Calculated properties

Compound; Space group; Method; G [GPa]; E [GPa]
Nb5WOs2; R-3m; r2SCAN; 115; 300
Mo5TcGe6Si6; Cmm2; r2SCAN; 138; 333
KNbN2; Pbca, orthorhombic; r2SCAN; 32; 79
NaSr2AsO4; Pmn21, orthorhombic; r2SCAN; 39; 98
SrCoAs; P213; r2SCAN; 19; 50
Ir8Zn4GaSi3; I4/mmm, tetragonal; r2SCAN; 96; 258
Zr2WOs3; R-3m, rhombohedral; r2SCAN; 82; 224
Fe12SiO4(PO4)7; P1, triclinic; r2SCAN+U; 44; 115
Hf4ZrC5; I4/m; r2SCAN; 189; 450
NaSc12Zr9S24; P-62m, hexagonal; r2SCAN+rVV10; 40; 102
Y4HfN5; I4, tetragonal; r2SCAN; 138; 331
Sc8C5F3; P-4m2, tetragonal; PBEsol; 101; 242